MgTiRh4Zn2 (I-4m2) by PBEsol → electronic DOS in a window of about ±0.4 eV centered on the Fermi energy 0.413 states/eV per atom, G_Hill 83.09 GPa, Young's modulus E in the Hill approximation 217.2 GPa, highest Γ-point phonon frequency of the simulation cell 351.9 cm^-1, E − E(P4/mmm order, 100% unlike pairs) 11.67 meV per atom, Poisson's ratio (Voigt–Reuss–Hill average) 0.307
Pt6Cu8SnPb (P-1) by HSE06 → electronic DOS in a window of about ±0.4 eV centered on the Fermi energy 0.235 states/eV per atom
TiAlO3 (Pnma), +4.5% (001) biaxial strain by PBEsol → electronic DOS in a window of about ±0.4 eV centered on the Fermi energy 0.437 states/eV per atom, spin polarization around the Fermi energy 97.35 %, highest spin moment of any atom 0.905 μB, strain energy 44.23 meV per atom, average in-plane stress (tensile positive) 16.55 GPa
NbMo3Se6Te2 (P3m1), 6 GPa by HSE06+D3(BJ) → electronic DOS in a window of about ±0.4 eV centered on the Fermi energy 0.225 states/eV per atom
VWMoPd (P4/nmm) by SOGGA → electronic DOS in a window of about ±0.4 eV centered on the Fermi energy 0.721 states/eV per atom
ScCu4Sb2 (P4_2/mnm) by PBEsol → electronic DOS in a window of about ±0.4 eV centered on the Fermi energy 0.368 states/eV per atom
FePtPd2 (P3m1), up-up-down-down magnetic structure by MS-B86bl → electronic DOS in a window of about ±0.4 eV centered on the Fermi energy 0.964 states/eV per atom, highest spin moment of any atom 3.134 μB, energy referenced to the calculation started from parallel spins 166.8 meV per Fe atom
CaCu2O3 (Pmmn), -1.5% uniaxial strain along [100] by HSE06 → electronic DOS in a window of about ±0.4 eV centered on the Fermi energy 0.199 states/eV per atom, strain energy 1.502 meV per atom, uniaxial normal stress (compression negative) -2.499 GPa
Sn4S5Te3 (P3m1), +2% uniaxial deformation along [1-100], cell otherwise fixed by r2SCAN+D3(BJ) → electronic DOS in a window of about ±0.4 eV centered on the Fermi energy 0.232 states/eV per atom, strain energy 2.518 meV per atom, uniaxial normal stress (compression negative) 1.722 GPa
Ba3FeSn2O9 (P-3m1), 5 GPa by MS1 → electronic DOS in a window of about ±0.4 eV centered on the Fermi energy 0.090 states/eV per atom, spin polarization around the Fermi energy 98.98 %, highest spin moment of any atom 3.448 μB
Mg2Hf2SbAs (Cmcm) by r2SCAN+D3(BJ)-ATM → electronic DOS in a window of about ±0.4 eV centered on the Fermi energy 0.398 states/eV per atom
Sb3Al5N7P (P3m1) by BEEF-vdW → electronic DOS in a window of about ±0.4 eV centered on the Fermi energy 0.291 states/eV per atom
Np2Te5 (P4_2/nmc), uniaxial strain ε = +1% along [110] by PBEsol → electronic DOS in a window of about ±0.4 eV centered on the Fermi energy 1.974 states/eV per atom, spin polarization around the Fermi energy 87.36 %, strain energy 0.395 meV per atom, uniaxial normal stress (compression negative) 0.515 GPa
AuZnAs (P-42m) by SCAN+rVV10 (remark: doubtful) → electronic DOS in a window of about ±0.4 eV centered on the Fermi energy 0.317 states/eV per atom
Mn4Co8ZnIn3 (Pm-3m), -0.5% (110) biaxial strain by r²SCAN → electronic DOS in a window of about ±0.4 eV centered on the Fermi energy 0.901 states/eV per atom, spin polarization around the Fermi energy -44.77 %, highest spin moment of any atom 3.567 μB
CrNi3 (I4/mmm) by LDA → electronic DOS in a window of about ±0.4 eV centered on the Fermi energy 1.158 states/eV per atom, highest spin moment of any atom 0.760 μB, E_MCA (positive: easy axis, negative: easy plane) -0.019 meV per atom, magnetocrystalline anisotropy energy density (positive for an easy axis) -0.292 MJ/m³, orbital moment of the most magnetic element 0.006 μB
MnCo3Al2 (P-3m1), +3% uniaxial deformation along [0001], cell otherwise fixed by r²SCAN → electronic DOS in a window of about ±0.4 eV centered on the Fermi energy 0.571 states/eV per atom, spin polarization around the Fermi energy 30.81 %, highest spin moment of any atom 2.985 μB
Y6AgIn5 (Cmmm) by PBEsol → electronic DOS in a window of about ±0.4 eV centered on the Fermi energy 0.660 states/eV per atom
Zn2In2GaGe (P1) by LDA → electronic DOS in a window of about ±0.4 eV centered on the Fermi energy 0.355 states/eV per atom
SrAg2BiF8 (P-1) by N12 → electronic DOS in a window of about ±0.4 eV centered on the Fermi energy 0.537 states/eV per atom
Nb10Pb7 (P-31m), ε_biax = -2.4% in the (0001) plane, all other strains zero by PBEsol → electronic DOS in a window of about ±0.4 eV centered on the Fermi energy 0.657 states/eV per atom, strain energy 24.07 meV per atom, average in-plane stress (tensile positive) -8.314 GPa
NbSeS (P-3m1), P-3m1 order with 12% unlike pairs by LDA (VWN) → electronic DOS in a window of about ±0.4 eV centered on the Fermi energy 0.535 states/eV per atom
CaLaScCu6 (P6/mmm) by PBEsol+U → electronic DOS in a window of about ±0.4 eV centered on the Fermi energy 0.616 states/eV per atom
Mo6C5 (C2/m), cell parameters taken from Nb6C5 by r²SCAN → electronic DOS in a window of about ±0.4 eV centered on the Fermi energy 0.593 states/eV per atom
K4NiO4 (C2/m), no spin by r2SCAN-L → electronic DOS in a window of about ±0.4 eV centered on the Fermi energy 1.213 states/eV per atom
TiCoSi (Pnma), -2.4% (001) biaxial strain by LDA → electronic DOS in a window of about ±0.4 eV centered on the Fermi energy 0.772 states/eV per atom
NiAg8In5 (Amm2), at 20 GPa by OFR2 → electronic DOS in a window of about ±0.4 eV centered on the Fermi energy 0.301 states/eV per atom
Pd3Ni3Ag2AuSn6 (R3), -2% biaxial strain in the (10-10) plane by HSE06 → electronic DOS in a window of about ±0.4 eV centered on the Fermi energy 0.269 states/eV per atom, strain energy 8.261 meV per atom, average in-plane stress (tensile positive) -4.169 GPa
BaBiPS4 (C2/m), cell parameters taken from BaBiBS4 by r²SCAN → electronic DOS in a window of about ±0.4 eV centered on the Fermi energy 0.188 states/eV per atom
Zn3HfSnO7 (I4mm) by r²SCAN → electronic DOS in a window of about ±0.4 eV centered on the Fermi energy 0.294 states/eV per atom
MoSeTe (Pm), -1.5% biaxial strain in the (001) plane by LDA → electronic DOS in a window of about ±0.4 eV centered on the Fermi energy 0.324 states/eV per atom
PtSSe (P3m1), 6 GPa by LDA → electronic DOS in a window of about ±0.4 eV centered on the Fermi energy 0.264 states/eV per atom